Ir(111)–Al(111) junction of two fcc metals, listed bottom to top, strain ≤ 1.9%, close-packed rows parallel by r2SCAN meta-GGA (remark: this method missed its lab check; an idealized interface) → interfacial work of adhesion, Al overlayer on Ir 5.15 J m⁻²
the Al-terminated θ-CuAl2(110) / 2 atomic planes of rock-salt TiN(001) / Al-terminated θ-CuAl2(110) junction, listed from the bottom up, matched at 5:12:5 surface cells, strained by up to 2.8%, each crystal's close-packed rows turned from the last one's by 16° then 16° by RPBE (remark: the same calculation in r2SCAN missed its lab check; an idealized interface) → work of adhesion between TiN and upper CuAl2 0.68 J m⁻²
the coincidence interface of Cu(111) with Al-terminated α-Al2O3(0001), matched at 13:4 surface cells, rotated by 13.9°, Al2O3 strained by -4.2% and -4.2% by r2SCAN+rVV10 (remark: the same calculation in r2SCAN missed its lab check; an idealized interface; the partner is strained, as a thick film wouldn't be) → work of adhesion, Wad 1.50 J m⁻², W_sep (each side retains its interfacial atoms) 2.16 J m⁻²
the L12 Al3Sc(111) / 11 atomic planes of Ta-terminated rock-salt TaN(111) / L12 Al3Sc(111) junction, listed from the bottom up, matched at 4:13:4 surface cells, strained by up to 2.1%, each crystal's close-packed rows turned from the last one's by 14° then 14°, the two leads twinned by r2SCAN meta-GGA (remark: this method missed its lab check; an idealized interface) → work of adhesion between TaN and upper Al3Sc 3.61 J m⁻²